Simulation summary

Compound & Symmetry & System & Method & Relative volume change [%] \\
\hline
dhcp Ag & - & at 7.5 GPa & PBEsol & -5.314 \\
rhombohedral Y2C & R-3m & at 1.5 GPa & PBEsol & -2.317 \\
wurtzite ZnS & P63mc & at 5 GPa & PBEsol & -5.467 \\
CaMg2As2 & P-3m1 & at 4 GPa & PBEsol & -6.383 \\
gamma TiAl & - & at 8 GPa & PBEsol & -5.737 \\
hexagonal close-packed Ti & - & at 6 GPa & PBEsol & -4.522 \\
trigonal ordered AlP0.5Sb0.5 & P3m1 & at 0.5 GPa & PBEsol & -0.745 \\
rutile IrO2 & - & at 6 GPa & PBEsol & -1.946 \\